formula  case  method  remark  transition level below conduction band (+2/0) [eV]  transition level above valence band (+2/0) [eV]
peroxide defect formed by hole self-trapping (charge state +2) in a-InGaZnO4 (cooling rate 270 K/ps)  on atoms within a few angstroms of one oxygen site at the valence band top, originally bonded to gallium at 1.86 Å, zinc at 1.93 Å and indium at 2.09 Å  DD-PBE0  a learned potential made the glass; not checked against measurements, and a related check on crystals missed; one site in one model  2.26  1.35